Within vdW-DF3-opt2, a neutral Rb vacancy defect in RbTlS in C2/m (36-atom supercell, elemental reference states) (remark: doubtful: it includes the strain energy of another functional's geometry) is found to have a formation enthalpy of 2.55 eV.